Hf2TaCo9 [R-3m]
functional: PBEsol
ΔE_f: -0.25 eV atom⁻¹

C2H7N3O2 [P-1], pressure: 3 GPa
functional: HSE06+D3(BJ)
calculated VBM–CBM gap: 5.04 eV

K5AuAs2 [R-3m]
functional: PBEsol
remark: doubtful
average ε_∞: 6.642
static refractive index n(0) averaged over directions: 2.577

B19 TiPd, uniaxial ε_[001] = +1%, ε_⊥ = 0
functional: SOGGA
DOS within ~0.2 eV of E_F: 1.156 states/eV per atom
average band velocity magnitude at E_F: 2.993 10⁵ m/s
energy relative to the unstrained structure: 0.936 meV per atom
σ (uniaxial, tension positive): 2.652 GPa

Ta2Nb2MoP5 [P-6m2], uniaxial ε_[11-20] = -2.25%, ε_⊥ = 0
functional: r2SCAN
DOS within ~0.4 eV of E_F: 0.279 states/eV per atom
energy relative to the unstrained structure: 8.175 meV per atom
σ (uniaxial, tension positive): -7.454 GPa

CaSn2S3 [P-3m1]
functional: PBEsol
calculated lowest direct bandgap: 0.318 eV

phenacite-type germanium nitride, ε_biax = +3% in the (11-20) plane, all other strains zero
functional: GLLB-SC
calculated lowest direct bandgap: 2.989 eV

TiCrIrZn [F-43m], noncoplanar tetrahedral spin state
functional: PBEsol
average nearest-neighbor distance: 2.616 Å

Pt3Ni3Cd2 [Pmmm]
functional: MACE-MPA-0 (machine-learned potential)
isotropic shear modulus μ (Hill approximation): 58.19 GPa
E_VRH: 154.6 GPa
ν_H: 0.328
longitudinal acoustic velocity (polycrystalline average): 4.071 km s⁻¹
isotropic aggregate V_S: 2.059 km s⁻¹
Debye temperature from elastic constants: 279.2 K

ordered Cd0.25Hg0.25Zn0.5S [Aem2]
functional: HSE06
ΔE vs. I-4 order: 3.621 meV per atom

ZrCoGe [Pnma], (001) biaxial strain, ε = +1%
functional: r2SCAN
cell volume per atom: 15.5 Å³/atom

MoAl2 [I4/mmm], same cell size and shape as CoAl2
functional: r2SCAN
average nearest-neighbor distance: 2.531 Å
average distance from the Mo site to its 8 nearest neighbors: 2.531 Å